- Y2O3(111) (bixbyite, Ia-3, fluorinated surface, 3.1 F/nm²), reaction Y* + 3 F* + Hacac(g) → Y vacancy + YF2(acac)(g) + HF(g) at a top Y atom (originally bonded to 3 O and 3 F), surface unit cell of 1.94 nm²: RPBE//r2SCAN+rVV10 (remark: r2SCAN+rVV10 missed its lab check on which materials etch) overall reaction energy per atom removed 5.49 eV
- hydroxylated ZrO2(-111) in the monoclinic phase, with 4.5 bridging OH/nm², reaction MoCl5 → MoCl4* + Cl* at a full inhibitor layer of (dimethylamino)trimethylsilane (bound by SiMe3(NMe2) + H* → SiC3H9* + C2H7N; 3.0 per nm²), less one molecule per cell,, 1.33 nm² surface unit cell: HSE06-D3(BJ)//r2SCAN+rVV10 (remark: not checked against measurements) saddle-point energy relative to the isolated reactants -1.87 eV, barrier height measured from the adsorbed state 0.47 eV, change in transition-state energy due to the inhibitor (inhibited − uninhibited, most favorable site on each) 1.55 eV
- amorphous InGaZnO4 cooled from the melt at 3 K/ps, O atom (bonded to 2 In and 1 Ga; to 2 In and 2 Ga without the defect; 2.62 Å from the defect) at an O vacancy (charge 0; the missing O was bonded to 3 Ga; nearest metals Ga at 1.7 Å, Ga at 1.9 Å, Ga at 2.4 Å, Ga at 2.8 Å and Zn at 3.3 Å): r²SCAN (remark: not checked against measurements; a learned potential made the glass; with the core hole its sign may differ) ΔE_B(O 1s, initial state) with respect to the pristine-film O average -0.24 eV, defect-induced initial-state shift in the O 1s binding energy of the same atom 0.24 eV
- Al3 Zr1 in I4/mmm, off-center F on the Al site, Al on 4e sites, Al3Zr prototype (D0_23): r²SCAN (remark: not checked against measurements) defect formation energy relative to the lowest-energy F site at the Al-rich limit where a native defect becomes spontaneous 2.41 eV, defect formation energy relative to the lowest-energy F site at the Zr-rich limit where a native defect becomes spontaneous 0.17 eV, relative formation energy of F (most stable site = 0) at chemical potentials midway between the two limits 0.64 eV
- the aqueous cleavage of the Si-O bond of Si(OH)3-OPO(OH)2 (a cluster model of phosphosilicate glass) by HF2⁻, 3 further explicit waters, etchant at 1 mol/L, associative path: r2SCAN-D4/SMD//B3LYP-D4 (remark: this method missed its lab check) overall free-energy barrier ΔG‡ (25 °C, largest climb from the reactants or any earlier minimum) 33.3 kJ/mol, log10 of the pseudo-first-order Eyring rate constant per bond in s⁻¹ at 25 °C and 1 mol/L etchant 7.0
- bare copper(111), reaction [C12H28NSi]* + Hf(NMe2)4 → NMe2* + [C12H28NSi]Hf(NMe2)3* (Hf(NMe2)4 = tetrakis(dimethylamido)hafnium) at a full inhibitor layer of (dimethylamino)dimethyl(octyl)silane (bound by SiMe2(nOct)(NMe2) → SiC12H28N* + ½ H2; 1.3 per nm²), cell footprint 1.48 nm², gas pressure set to 10 Pa: transition-state theory on rev-vdW-DF2//r2SCAN+rVV10 (remark: not checked against measurements; an unconfirmed saddle; the product can fall back, so it assumes a further step that takes 1 s; with estimated vibrations) log10 of the net turnover frequency in s⁻¹ at 150 °C, neglecting competing reactions -25.8, log10 of the net turnover frequency in s⁻¹ at 250 °C, neglecting competing reactions -24.4, log10 of the net turnover frequency in s⁻¹ at 350 °C, neglecting competing reactions -23.5
- polar orthorhombic (Pca21) ZrO2 with Lu on 6.25% of the cation sites and Ta on 6.25% of the cation sites, all stresses relaxed to zero, one SQS model Zr28Lu2Ta2O64, homogeneous (not domain-wall) switching with polar and spacer layers swapped: r²SCAN (remark: not checked against measurements; another path to the same state is lower) polarization switching barrier 67.8 meV per formula unit
- reaction MoOCl4(g) + 1/2 CH3CH(CH3)OH(g) → Mo(s) + 3/2 CO(g) + 4 HCl(g): r2SCAN+rVV10//rev-vdW-DF2 (remark: this method missed its lab check, putting depositions too far uphill) E_elec(products) − E_elec(reactants) 4.11 eV, Gibbs free energy of reaction at 200 °C and 1 bar partial pressure of each gas 0.96 eV, Gibbs free energy of reaction at 300 °C and 1 bar partial pressure of each gas 0.40 eV, Gibbs free energy of reaction at 400 °C and 1 bar partial pressure of each gas -0.16 eV
- TaC in Fm-3m, N migration by the interstitial mechanism, under 1 bar of N2, as if the solution stayed dilute and no compound formed: r2SCAN + harmonic transition-state theory (remark: not checked against measurements) log10 P (permeability in atoms/m/s, T = 100 °C) -49.4, log10 P (permeability in atoms/m/s, T = 400 °C) -19.3, log10 P (permeability in atoms/m/s, T = 800 °C) -5.3
- single Ru vacancy at the mixed Al/Ru-terminated Ru2Al3(110) surface (Os2Al3 type), ideal, unreconstructed surface: PBEsol (remark: the same calculation in r2SCAN missed its lab check on pure metals' adatoms; this ideal face wouldn't be stable in equilibrium; uses lower magnetic states in which it wasn't relaxed) activation energy for migration along [-110] 1.83 eV, activation energy for diffusion along [-110] (formation + migration), stoichiometric crystal at 300 °C 2.26 eV
- bare tungsten(110), reaction SiH(NMe2)3 → Si(NMe2)3* + H* (SiH(NMe2)3 = tris(dimethylamino)silane), 1.13 nm² surface unit cell: rev-vdW-DF2//r2SCAN+rVV10 (remark: not checked against measurements) reaction energy before product desorption, relative to the separated reactants -3.26 eV
- Ta on the Si site at the Σ11 (113)[1-10] symmetric tilt grain boundary of fluorite-structured CoSi2, segregant areal density 1.07 nm^-2: LAK + Landauer transport (remark: the same calculation in r2SCAN missed its lab check on pure metals' clean boundaries; may not be converged) increase in resistance-area product over the clean boundary 0.51 fΩ m², AR 2.57 fΩ m², R̄ 67.1 %, conductance per area from the Landauer formula 0.2610 ×10¹⁵ S/m²